Q: What does DLPNO-CCSD(T)/CBS//B3LYP-D4 plus ωB97M-V/SMD solvation give for the nucleophilic cleavage by F⁻ of the Si–N bond in the Si(NH2)2F-NHSiH3 cluster model of Si3N4 in aqueous media (2 further explicit waters, etchant at 1 mol/L, associative path) (remark: this method missed its lab check)?
A: The Gibbs energy of the reactant complex relative to the separated reactants (25 °C) is 26.0 kJ/mol, the Gibbs energy of the first transition state relative to the separated reactants (Si-O forms and H transfer, 25 °C) is 78.5 kJ/mol, the Gibbs energy of the first intermediate relative to the separated reactants (adduct, 25 °C) is 40.3 kJ/mol, the Gibbs energy of the second transition state relative to the separated reactants (2 H transfers, 25 °C) is 54.3 kJ/mol, the Gibbs energy of the second intermediate relative to the separated reactants (adduct, 25 °C) is -8.4 kJ/mol and the Gibbs energy of the third transition state relative to the separated reactants (Si-F forms, 25 °C) is 61.0 kJ/mol.